{"formula": "TaNbMoP3", "sg": "R3", "case": "S substituting for P, 1 in 12", "xc": "PET-OMat-S (machine-learned potential)", "substitution energy [eV]": 0.0}
{"formula": "InMg(110)", "sg": "#123", "case": "13.7 Å slab", "xc": "PBEsol", "surface energy [J/m2]": 0.7}
{"formula": "CSnTi₂ MAX phase", "case": "point defect Ta_{Ti}, with 6.25% tantalum", "xc": "r2SCAN", "density of states within about 0.4 eV of the Fermi level [states/eV per atom]": 0.476}
{"formula": "GeMoSi(110)", "sg": "#107", "case": "11.4 Å slab", "xc": "WC", "density of states within about 0.2 eV of the Fermi level [states/eV per atom]": 0.513}
{"formula": "ZrN (zirconium nitride)", "sg": "#194", "case": "point defect C_{N}, 1-in-18 doping, with +0.8% equibiaxial strain parallel to (0001)", "xc": "PBEsol", "substitution energy [eV]": 2.2}
{"formula": "PtNi2", "case": "(110) film, about 8 Å thick ({100} on the underlying cubic axes), with Pd for the outermost Pt", "xc": "PBEsol", "density of states within about 0.2 eV of the Fermi level [states/eV per atom]": 1.696, "spin polarisation near the Fermi level [%]": -67.64, "largest spin moment on one atom [μB]": 0.758}
{"formula": "CCr₂N", "sg": "#164", "xc": "r2SCAN", "net moment [μB/atom]": 0.9}
{"formula": "AsC₂La₂PZn₄", "sg": "#99", "xc": "PBE", "energy of mixing from Zn2LaCP and Zn2LaCAs in the P4mm structure [meV/atom]": 2.825}